- Sc₂GaAlO₆ in R3, No. 146, on the lattice of Sc2InAlO6: r2SCAN bulk modulus 126 GPa
- 1T-tantalum diselenide in P-3m1, No. 164: PBE+D3(BJ) density 8.924 g/cm³, mean distance to the nearest neighbour 2.596 Å, lattice constant a 3.442 Å, lattice constant c 6.147 Å, mean distance from the Ta site to its 6 nearest neighbours 2.596 Å; vs expt.: density = 8.569 g/cm³ (1T), a = 3.477, c = 6.272 Å (1T)
- ordered Ge₀.₄Sn₀.₆ in R-3m, No. 166: r2SCAN computed band gap 0.0 eV
- Zn2ScAl3O8 in R-3m: SevenNet-0 (machine-learned potential) (remark: without LO-TO splitting) highest zone-center phonon 691 cm⁻¹
- MgHgSbBr in R3m, No. 160: PET-OMat-S (machine-learned potential) volume 37 Å³ per atom
- MnFePdNi in P4mm: r2SCAN lattice constant a 2.740 Å, lattice constant c 6.974 Å, density 8.750 g/cm³, mean distance to the nearest neighbour 2.550 Å
- ordered Ge₁.₅Sn₁.₅N₄ in P-6, No. 174: PBE lattice constant a 8.516 Å, lattice constant c 3.280 Å, density 5.531 g/cm³, mean distance to the nearest neighbour 1.915 Å
- TiTa₂NbO₈ in Cmmm, No. 65: PET-OMat-S (machine-learned potential) bulk modulus 206 GPa
- CrTiHfN₃ in P3m1, No. 156, -1% biaxial strain in the (0001) plane: PBE magnetic moment 0.3 μB per atom
- antiperovskite Yb₃SnO: PBE density of states within about 0.2 eV of the Fermi level 0.045 states/eV per atom, shear modulus (Hill average) 53.76 GPa, Young's modulus (Hill average) 125.3 GPa, elastic constant C11 130.2 GPa, elastic constant C12 28.62 GPa, elastic constant C44 55.85 GPa
- In₃NiSn in Cm, No. 8: PET-OMat-S (machine-learned potential) formation energy 0.0 eV per atom
- MgAgAs-type TiPtGe, +1.6% uniaxial strain along [001]: PBEsol volume 17 Å³ per atom
- SnSi₄C₂Ge₃ in Cm, No. 8, +2% uniaxial strain along [001]: GFN1-xTB (tight binding) density of states within about 0.2 eV of the Fermi level 0.158 states/eV per atom, energy relative to the unstrained cell 3.867 meV/atom, uniaxial stress, positive in tension 3.465 GPa
- BiSb5Se6 in P3m1: MACE-MPA-0+D3(BJ) (machine-learned potential) elastic constant C44 24.26 GPa
- ThFe₂ in Fd-3m, No. 227, at 9 GPa: LDA density of states within about 0.2 eV of the Fermi level 1.571 states/eV per atom, spin polarisation near the Fermi level -48.66 %, largest spin moment on one atom 1.436 μB
- ordered Ge₀.₂₅Sn₀.₇₅O, 2D sheet: PBEsol electron affinity 2.8 eV